First-principles data

Compound	Case	Functional	Remark	Oxygen-17 quadrupolar coupling C_Q [MHz]
amorphous In-Ga-Zn oxide (In:Ga:Zn = 5:1:6)	O atom (bonded to 3 In and 1 Zn; 3.21 Å from the defect) at interstitial H (charge -1; as a hydroxyl; nearest metals Zn at 2.3 Å, In at 2.5 Å, Ga at 2.8 Å, In at 3.0 Å and Zn at 3.2 Å)	LAK on r2SCAN geometries	such values missed their lab check; a learned potential made the glass; it may ionize in a larger cell; metals trap two of the electrons, and in HSE06 such forms are almost never as stable as charge +1; includes a lasting rearrangement of the glass	2.25
amorphous In-Ga oxide (In:Ga = 2:1)	O atom (bonded to 3 In and 1 Ga; 3.84 Å from the defect) at an O vacancy holding two H (charge 0; as two H on metals; the missing O was bonded to 2 In and 2 Ga; nearest metals In at 1.9 Å, Ga at 2.1 Å, In at 2.1 Å, Ga at 2.9 Å and Ga at 3.4 Å)	LAK on r2SCAN geometries	such values missed their lab check; a learned potential made the glass; includes a lasting rearrangement of the glass	-2.41